## β-BaV2P4O14, S_O defect (site 5 of 7), site fraction 1/28
r²SCANh results
remark: doubtful
calculated largest spacing between adjacent energy levels near the Fermi level: 2.015 eV

## KRhSe2 (R-3m), Ba_K defect, 25% Ba doping
DFT-HSE06 results
calculated largest spacing between adjacent energy levels near the Fermi level: 1.623 eV
calculated energy separation between the highest filled and lowest empty states: 0.000 eV

## ZrPt2S3Se3 (P3m1)
DD-RSH-CAM results
calculated largest spacing between adjacent energy levels near the Fermi level: 0.671 eV
calculated energy separation between the highest filled and lowest empty states: 0.671 eV

## gallium(III) sulfide (Cm), Ge_Ga defect (site 4 of 4), site fraction 1/12
DFT (LDA) results
calculated largest spacing between adjacent energy levels near the Fermi level: 0.658 eV
calculated energy separation between the highest filled and lowest empty states: 0.000 eV
measured: undoped Ga2S3 (Cc): band gap 2.8 eV

## Nb2Ir2GaBi (Fdd2), Ru_Ir defect, site fraction 1/8
DFT-HSE06 results
calculated largest spacing between adjacent energy levels near the Fermi level: 0.914 eV
calculated energy separation between the highest filled and lowest empty states: 0.000 eV

## ordered In0.8Al0.2P0.4As0.6 (Imm2)
DFT-HSE06 results
calculated largest spacing between adjacent energy levels near the Fermi level: 1.093 eV
calculated energy separation between the highest filled and lowest empty states: 1.093 eV

## Na3InCl6 (R-3)
DD-r²SCANH results
calculated largest spacing between adjacent energy levels near the Fermi level: 7.112 eV
calculated energy separation between the highest filled and lowest empty states: 7.112 eV

## ordered Mg0.25Cd0.75Te (Pmm2), I_Te defect (next to 4 Cd), 25% I doping
r²SCAN+D3(BJ) results
calculated largest spacing between adjacent energy levels near the Fermi level: 1.415 eV
calculated energy separation between the highest filled and lowest empty states: 0.000 eV